Simulation summary

Compound & Space group & Case & Theory & Remark & Result & experiment \\
\hline
YbIr2 & Fd-3m & neutral N interstitial, 24-atom cell, Ir-rich & LAK & doubtful: it includes the strain energy of another functional's geometry & energy of formation 0.91 eV & - \\
Nb4Ta3C3N4 & P3m1, #156 & - & r2SCAN & - & DOS within ~0.4 eV of EF 0.443 states/eV per atom & - \\
AgLa5S8 & I-4, #82 & neutral V(S) (site 1 of 2), 28-atom supercell, referenced to the pure elements & HSE06 & - & energy of formation 3.06 eV & - \\
AuKRbSb & P21/m, #11 & Cs(Rb), sublattice concentration 1/8 & SCAN+rVV10 & doubtful: it includes the strain energy of another functional's geometry & energy of substitution -0.09 eV & - \\
ZnPt2Rh & R-3m, #166 & - & PBEsol & - & calculated bandgap 0.00 eV & - \\
AlB2-type YB2 & - & Bi(Y), sublattice concentration 1/8 & HISS & - & DOS within ~0.4 eV of EF 0.235 states/eV per atom & - \\
TiFe2Rh & - & (110) film, about 8 Å thick & PBEsol & doubtful & DOS within ~0.2 eV of EF 0.761 states/eV per atom; spin polarisation in the vicinity of the Fermi level -38.22 %; highest spin magnetic moment among all atomic sites 2.882 μ_B & - \\
GaRu4Sc5 & P4/mmm, #123 & neutral V(Ru) (site 2 of 2), 40 atoms/cell & OFR2 & - & DOS within ~0.4 eV of EF 0.675 states/eV per atom & - \\
Al2Te3 & R-3, #148 & - & SevenNet-l3i5 (machine-learned potential) & - & modulus of rigidity (Hill average) 15.40 GPa; E_Hill 40.31 GPa; elastic constant C11 65.34 GPa; elastic constant C12 31.64 GPa; elastic constant C13 20.84 GPa; elastic constant C33 46.76 GPa & - \\
BiSn5Se6 & C2/m, #12 & - & PBEsol & - & bulk elastic modulus 54 GPa & - \\
Tl3AlNi6Y2 & C2/m, #12 & - & r2SCAN & - & calculated bandgap 0.00 eV & - \\
HfCo2Si2 & I4/mmm, #139 & Y(Hf), sublattice concentration 1/5 & OFR2 & - & DOS within ~0.4 eV of EF 0.546 states/eV per atom & - \\
cotunnite PbCl2 & - & - & r2SCAN & - & formation enthalpy -1.37 eV per atom & formation enthalpy -359.4 kJ/mol (298 K) \\
Sn3Ir4MgSr2 & P-4m2, #115 & Al(Sn) (5-fold site), 8.33% Al-doped & OFR2 & - & DOS within ~0.4 eV of EF 0.407 states/eV per atom & - \\
La2Ir2Pt2P3 & I-4m2 & - & optB88-vdW & - & DOS within ~0.2 eV of EF 0.380 states/eV per atom & - \\
SrKBrI2 & Cmcm, #63 & neutral K(Sr), 30 atoms/cell & r2SCAN & - & total magnetic moment per cell 1 μ_B; highest spin magnetic moment among all atomic sites 0.178 μ_B & - \\